Computed values

pair of neutral Nb and Pd atoms in vacuum, spin-polarized (unrestricted), lowest state found / scalar-relativistic Hartree-Fock (remark: unlike r2SCAN's) / Nα − Nβ at R = 0.4 Å 3 / Nα − Nβ at R = 0.45 Å 3 / Nα − Nβ at R = 0.7 Å 5
pair of neutral Ar and Cs atoms in vacuum, lowest potential curve found, separated-atom asymptote set to zero / scalar-relativistic Hartree-Fock (remark: not checked against measurements) / interaction potential at an internuclear distance of 0.25 Å 10165.3 eV / interaction potential at an internuclear distance of 0.3 Å 6668.7 eV / interaction potential at an internuclear distance of 0.35 Å 4501.2 eV / interaction potential at an internuclear distance of 0.4 Å 3170.4 eV / interaction potential at an internuclear distance of 0.45 Å 2317.7 eV / interaction potential at an internuclear distance of 0.5 Å 1745.0 eV